Computed values

At the DFT-r2SCAN level, Ca5AuSi2 [Fmmm] shows a cell length a of 10.76 angstrom, a lattice constant b of 10.78 angstrom and a lattice constant c of 15.04 angstrom.
According to DFT-HSE06, SnGe₄Si [Cm] has a cell length a of 13.56 angstrom, a lattice constant b of 4.088 angstrom, a lattice constant c of 5.788 angstrom, a theoretical density of 5.000 g/cm3, a mean nearest-neighbour distance of 2.465 angstrom and a lattice parameter β (conventional cell) of 115.2 degrees.
According to DFT-r2SCAN, a Fe substitutional on Cu (Fe(Cu)) (site 3 of 3) in Cu₃Ag₅Co₄ [P3m1] (doped with 11.1% iron) has a cell length a of 2.704 angstrom, a lattice constant c of 26.28 angstrom, an average bond length at the dopant site (12 nearest neighbors) of 2.678 angstrom and a change in cell volume per atom of -0.047 %.
According to DFT-r2SCAN, an Ir substitutional on Ta (Ir(Ta)) in Ta₂O₅ [Cmmm] (site fraction 1/8) has a cell length a of 3.863 angstrom, a lattice constant b of 12.93 angstrom, a lattice constant c of 3.841 angstrom, an average bond length at the dopant site (6 nearest neighbors) of 1.953 angstrom and a change in cell volume per atom of -0.580 %.
According to DFT-PBEsol, tetragonal TiSnO₃ [P4mm] has a cell length a of 3.795 angstrom, a lattice constant c of 4.486 angstrom, a theoretical density of 5.514 g/cm3, a mean nearest-neighbour distance of 1.953 angstrom and an average Ti nearest-neighbor distance of 1.728 angstrom.
According to DFT-PBEsol, a Ni substitutional on Cr (Ni(Cr)) in Rh₃Cr [P6₃/mmc] (doped with 16.7% nickel) has a cell length a of 5.316 angstrom, a lattice constant c of 4.223 angstrom, an average bond length at the dopant site (12 nearest neighbors) of 2.642 angstrom and a change in cell volume per atom of -0.147 %.
According to DFT-r2SCAN, Ba2Zn3Ga4Sn [P-4m2] has a cell length a of 4.536 angstrom and a lattice constant c of 11.13 angstrom.
According to DFT-r2SCAN, Zr7TaHg8 [I4/mmm] (middle pair) has a cell length a of 8.831 angstrom, a lattice constant c of 17.11 angstrom and a minimum Ta–Ta separation of 4.309 angstrom.
At the DFT-HSE06 level, K₃F₂Br [Immm] shows a cell length a of 4.343 angstrom, a lattice constant b of 5.283 angstrom, a lattice constant c of 13.56 angstrom, a theoretical density of 2.511 g/cm3, a mean nearest-neighbour distance of 2.726 angstrom and a shortest interatomic distance of 2.575 angstrom.
At the DFT-HSE06 level, Cd6HgS5Se2 [R3m] shows a cell length a of 4.217 angstrom and a lattice constant c of 72.31 angstrom.
According to DFT-r2SCAN, SnSrK₂Br₆ [R3] has a cell length a of 8.034 angstrom and a lattice constant c of 20.38 angstrom.
At the DFT-r2SCAN level, Ti3NbC2N2 [R3m] shows a cell length a of 3.059 angstrom and a lattice constant c of 29.97 angstrom.
At the DFT-r2SCAN level, Ta substituting for Ti in TiMnPtAl [F-43m] (1 in 8) shows a cell length a of 6.033 angstrom, an average bond length at the dopant site (8 nearest neighbors) of 2.623 angstrom and a change in cell volume per atom of 0.915 %.
At the DFT-HSE06 level, a S substitutional on O (S(O)) in Cu₂SrO₂ [I4₁/amd] (site fraction 1/20) shows a cell length a of 5.540 angstrom, a lattice constant c of 9.882 angstrom, an average bond length at the dopant site (2 nearest neighbors) of 2.098 angstrom and a change in cell volume per atom of 2.464 %.
According to DFT-PBEsol, a thin (100)-oriented layer of PdYAs (slab thickness of about 14 Å, surface indexed in the ordered cell) has a cell length a of 4.097 angstrom, a lattice constant b of 7.840 angstrom, a mean nearest-neighbour distance of 2.653 angstrom and a thickness between the outermost atoms of 13.07 angstrom.
According to DFT-r2SCAN, CaAu2SiS4 [I222] has a cell length a of 6.201 angstrom, a lattice constant b of 6.911 angstrom, a lattice constant c of 8.745 angstrom, a theoretical density of 5.231 g/cm3, a mean nearest-neighbour distance of 2.276 angstrom and a mean Au–neighbor distance (2 nearest neighbors) of 2.326 angstrom.